Computed values

Task: estimate the HSE06 result for MgZnTe2 (space group I-42d) (+1% biaxial strain in the (110) plane).
Answer: V/N 31.7 Å³ per atom